When LaAu2Zn2B (space group #123) (on the lattice of LaRh2Zn2B) is calculated with LAK, the calculated energy gap is 0.0 eV.

We ran PET-OMat-S (machine-learned potential) on In4Ga2N5As (space group P3m1) (remark: without LO-TO splitting) and found that its top zone-centre optical mode is 595 1/cm.